Simulation summary

compound	symmetry	system	theory	remark	result	observed
YbGeP2	No. 156	-	DFT (r2SCAN)	doubtful: the cell's symmetry or starting geometry may have kept it from a lower structure	DOS within ~0.2 eV of EF 0.291 states/eV per atom; ⟨vF⟩ 2.952 10⁵ m/s	-
TaSSe	P63mc	-	optB88-vdW	-	DOS within ~0.2 eV of EF 0.824 states/eV per atom	-
hexagonal nickel selenide	-	-	DFT (r2SCAN)	-	DOS within ~0.2 eV of EF 0.629 states/eV per atom	-
L12 NbRh3	-	-	PBEsol+SOC	-	DOS within ~0.2 eV of EF 0.557 states/eV per atom; ⟨vF⟩ 5.278 10⁵ m/s	-
IrCoNi2Al4	No. 47	-	DFT (r2SCAN)	-	DOS within ~0.2 eV of EF 0.438 states/eV per atom	-
Pt3Cd3Ge2	No. 25	-	SCAN	doubtful	DOS within ~0.2 eV of EF 0.292 states/eV per atom	-
In2Ga2Sb3As	R3m	-	DFT (r2SCAN)	-	DOS within ~0.2 eV of EF 0.020 states/eV per atom	-
In2P3	No. 12	-	DFT-PBE	-	DOS within ~0.2 eV of EF 0.257 states/eV per atom	-
SnGe	No. 44	-	rSCAN	-	DOS within ~0.2 eV of EF 0.058 states/eV per atom	-
A15 Zr3Au	Pm-3n	+2% biaxial strain in the (110) plane	DFT (r2SCAN)	-	DOS within ~0.2 eV of EF 0.961 states/eV per atom	-
Cu2Sb-type MnAlGe	P4/nmm	-	SCAN	-	DOS within ~0.2 eV of EF 0.343 states/eV per atom; spin polarization near the Fermi level 25.78 %; maximum site-projected spin moment 2.247 μB	ordered moment 1.7 μB (Cu2Sb type, for Mn, M(I) site)
ZrSnS4	No. 12	on the lattice of TiSnS4	PBE+D3(BJ)	-	DOS within ~0.2 eV of EF 0.098 states/eV per atom	-
C15 CsBi2	-	on the lattice of RbBi2	WC	doubtful: the k-mesh, or the interpolation on it, may be too coarse	DOS within ~0.2 eV of EF 0.729 states/eV per atom	-
CSi3	P3m1	-	DFT (LDA)	-	DOS within ~0.2 eV of EF 0.236 states/eV per atom; ⟨vF⟩ 5.510 10⁵ m/s	-
WC-type tantalum carbide	No. 187	-	DFT-PBEsol	-	DOS within ~0.2 eV of EF 0.810 states/eV per atom; ⟨vF⟩ 3.758 10⁵ m/s	-
HfNb	No. 221	-	DFT-PBE	-	DOS within ~0.2 eV of EF 1.881 states/eV per atom; ⟨vF⟩ 4.337 10⁵ m/s	-
ZrTiGe2Si2	No. 22	+0.75% biaxial strain in the (001) plane	DFT-PBEsol	-	DOS within ~0.2 eV of EF 0.360 states/eV per atom; energy relative to the unstrained structure 1.629 meV per atom; average in-plane normal stress (+ tensile, − compressive) 2.142 GPa	-
Sc2CO	No. 187	-	DFT-PBEsol	-	DOS within ~0.2 eV of EF 0.080 states/eV per atom	-
PbSiGe2	No. 115	-	DFT-PBEsol	-	DOS within ~0.2 eV of EF 0.090 states/eV per atom	-
Ta2VN3	No. 71	-	DFT-PBEsol	-	DOS within ~0.2 eV of EF 0.571 states/eV per atom; spin polarization near the Fermi level 13.19 %; maximum site-projected spin moment 0.844 μB	-
cubic Laves phase ScAl2	-	-	DFT (LDA)	-	DOS within ~0.2 eV of EF 0.604 states/eV per atom	-
Fe2Co7Ni	No. 156	+4.5% biaxial strain in the (0001) plane	DFT-PBE	-	DOS within ~0.2 eV of EF 1.217 states/eV per atom; spin polarization near the Fermi level -72.39 %; maximum site-projected spin moment 2.585 μB; energy relative to the unstrained structure 48.07 meV per atom; average in-plane normal stress (+ tensile, − compressive) 13.18 GPa	-
RuCoNiSi6	I4mm	at 3 GPa	TPSS	-	DOS within ~0.2 eV of EF 0.348 states/eV per atom	-
HfTa2NbC4	I4/mmm	-	DFT-PBE	-	DOS within ~0.2 eV of EF 0.286 states/eV per atom	-
VNbCSi	No. 160	-	LAK	-	DOS within ~0.2 eV of EF 0.880 states/eV per atom; ⟨vF⟩ 3.622 10⁵ m/s	-
BeNi	No. 221	-	revTPSS	-	DOS within ~0.2 eV of EF 0.469 states/eV per atom; ⟨vF⟩ 4.521 10⁵ m/s	-
GdCuAl	P63/mmc	-	DFT-PBEsol	-	DOS within ~0.2 eV of EF 0.902 states/eV per atom; spin polarization near the Fermi level 3.44 %; maximum site-projected spin moment 6.977 μB	-
TiPdGe	P-62m	-	DFT-PBE	-	DOS within ~0.2 eV of EF 0.502 states/eV per atom	-
Sr2RuNbO6	No. 87	-	DFT-PBE	-	DOS within ~0.2 eV of EF 0.336 states/eV per atom; spin polarization near the Fermi level -85.54 %; maximum site-projected spin moment 0.768 μB	-
ScZrVMn	No. 47	-	DFT (LDA)	not the ground state	DOS within ~0.2 eV of EF 1.759 states/eV per atom; ⟨vF⟩ 2.323 10⁵ m/s; spin polarization near the Fermi level -20.55 %; maximum site-projected spin moment 1.443 μB	-
Fe2NiPtB4	Pm	-3% biaxial strain in the (001) plane	DFT (r2SCAN)	-	DOS within ~0.2 eV of EF 0.385 states/eV per atom; spin polarization near the Fermi level -12.18 %; maximum site-projected spin moment 2.068 μB	-
TaMo2CrN4	No. 156	at 9 GPa	DFT (r2SCAN)	doubtful	DOS within ~0.2 eV of EF 0.382 states/eV per atom	-